Calculated properties

InGaZnO4 in a low-density amorphous state at 4.75 g/cm³, O atom (bonded to 1 In, 1 Ga and 1 Zn; 3.47 Å from the defect) at interstitial H (charge -1; as H on metal; nearest metals In at 1.8 Å, Ga at 2.7 Å, Zn at 2.8 Å, Ga at 3.1 Å and In at 3.3 Å) by LAK on r2SCAN geometries (remark: such values missed their lab check; a learned potential made the glass; usually not the lowest form at this charge) => ¹⁷O quadrupolar coupling constant C_Q 4.82 MHz
amorphous 3:2:1 indium-gallium-zinc oxide, O atom (bonded to 2 In and 2 Ga; 3.46 Å from the defect) at interstitial H (charge +1; as a hydroxyl; nearest metals In at 2.5 Å, In at 2.7 Å, In at 2.7 Å, In at 2.9 Å and Ga at 2.9 Å) by r²SCAN (remark: such values missed their lab check; a learned potential made the glass) => ¹⁷O quadrupolar coupling constant C_Q 3.87 MHz, η (EFG) 0.41
cyclo[C(CC)CCHCHCHCH](ads) on Ru(10-15) by rev-vdW-DF2 => shortest C–Ru bond length between adsorbate and surface 1.97 angstrom, longest C-C bond length in the adsorbate 1.47 angstrom
thermal ALD of IrSi on Si-terminated IrSi(011) (axes b < a < c) from Ir(Me-amd)(CO)2, then SiH2I2, doses: 10 Pa for 2 s then 100 Pa for 10 s, with 5 s purges, Me-amd: N,N'-dimethylacetamidinate by a mean-field microkinetic model on r2SCAN+rVV10//rev-vdW-DF2 (worse than guessing on published processes) (remark: this model missed its lab check; growth from the precursor alone may be false; the precursor already loosens a ligand as it lands; the model has no sink for the precursor's carbon, so any that stays limits growth; some by-products' volatility is assumed; unlimited, CVD-like growth from an endless supply of gas, off the film's composition, with solid SiC favoured) => net per-cycle Ir growth at 300 °C 1.1 atoms/nm², net per-cycle Si growth at 300 °C 1.8 atoms/nm²
an isolated pair of neutral Rb and Lu atoms, lowest electronic state found, spin-unrestricted by scalar-relativistic r2SCAN => expectation value of S² at a separation of 0.35 Å 0.00, expectation value of S² at a separation of 0.4 Å 0.00, expectation value of S² at a separation of 0.45 Å 2.01, expectation value of S² at a separation of 0.5 Å 2.00, expectation value of S² at a separation of 0.6 Å 0.00, expectation value of S² at a separation of 0.7 Å 0.00
Cu2O(100) with 5.6 bridging OH per nm² (a model of copper's native oxide), bis(cyclopentadienyl)cobalt adsorbed, 1.43 nm² cell by transition-state theory on optB88-vdW//r2SCAN+rVV10 (remark: not checked against measurements) => molecular desorption activation energy from the local Arrhenius slope at 250 °C 0.70 eV, log10 of the rate coefficient for molecular desorption in s⁻¹ at 150 °C 8.5, log10 of the rate coefficient for molecular desorption in s⁻¹ at 250 °C 10.1, log10 of the rate coefficient for molecular desorption in s⁻¹ at 350 °C 11.2, log10 of the rate coefficient for molecular desorption in s⁻¹ at 450 °C 11.9
amorphous HfO2 with 6.7 OH/nm², reaction [C6H6N]* + Hf(MeCp)2Me2 → Me* + [C6H6N]Hf(MeCp)2Me (Hf(MeCp)2Me2 = dimethylbis(methylcyclopentadienyl)hafnium) at a full inhibitor layer of aniline (bound by aniline + OH* → C6H6N* + H2O; 4.2 per nm²), less one molecule per cell,, 1.19 nm² periodic slab model by optB88-vdW//r2SCAN+rVV10 (remark: not checked against measurements; from a constrained structure, not a true saddle; one patch of a glass that a learned potential made) => ΔE‡ relative to the separated reactants 0.71 eV, barrier height measured from the adsorbed state 1.76 eV
cubic Ir in Fm-3m, Zn replacing Ir at the coherent twin interface with (111) twin plane by r²SCAN => net atomic charge of Zn from Bader analysis, site nearest the fault plane 0.69 e, nearest-neighbor distance of Zn on the site nearest the fault plane 2.723 angstrom, Q_Bader(Zn), far from the fault 0.70 e, dNN(Zn) far from the fault 2.716 angstrom, relaxation volume far from the fault -0.6 Å³
H adlayer on the Cu(111) surface, periodic surface cell of 0.9 square nanometres by harmonic free energies on r2SCAN+rVV10//rev-vdW-DF2 (remark: rough, and ignores reactions) => equilibrium adsorbate coverage at 200 °C, p(H2) = 10 Pa 0.0 per nm², equilibrium adsorbate coverage at 300 °C, p(H2) = 10 Pa 0.0 per nm², equilibrium adsorbate coverage at 400 °C, p(H2) = 10 Pa 0.0 per nm²
amorphous oxide of Ga and Zn in the atomic ratio 1:5, O atom (neighbours Zn at 1.90 Å (which has 4 O), Zn at 1.91 Å (4 O), Zn at 1.93 Å (4 O); 2.64 Å from the defect) at interstitial H (charge -1; as H on metal; nearest metals Zn at 1.6 Å, Zn at 1.7 Å, Zn at 2.2 Å, Zn at 2.8 Å and Zn at 3.2 Å) by r2SCAN ΔSCF (remark: not checked against measurements; a learned potential made the glass; usually not the lowest form at this charge; includes a lasting rearrangement of the glass; without the cell's charged background, about 0.2 eV higher per unit of positive charge) => XPS chemical shift ΔEb of the O 1s level relative to its mean in the defect-free film -0.88 eV
orthorhombic NbIrSi in Pnma, r2SCAN-relaxed structure, b < a < c by r²SCAN => average Fermi velocity 3.34 ×10⁵ m/s
B1-phase GaN with Yb occupying 16.7% of cation sites, fully relaxed Ga40Yb8N48 supercell, one special quasi-random structure by r2SCAN+rVV10 (remark: not checked against measurements) => a-axis length 4.333 angstrom